Q: What does r2SCAN+rVV10 give for Im-3m W(110) on P6422 TaSi2(10-10)?
A: The work of separation is 4.37 J/m², the shortest distance across is 2.38 Å and the contact potential is 0.49 eV.

Q: What does HSE06+SOC give for AlP0.6875Sb0.3125/AlAs on AlAs(001)?
A: The electron barrier from the first layer into the second is 0.150 eV, the hole barrier from the first layer into the second is 0.397 eV, the computed first layer's gap is 1.446 eV and the computed second layer's gap is 1.992 eV.

Task: estimate the r2SCAN+rVV10 result for the Ta2C(0001) (anti-CdI2 structure)/Au(001) interface.
Answer: work of separation 4.41 J/m², work of adhesion (at most twice the metal's surface energy) 2.79 J/m², contact angle 0 degrees and spacing 2.13 Å

Q: What does r²SCAN give for α-FeSi2 on Si(111), with segregated Ga?
A: The interface energy is 1.36 J/m².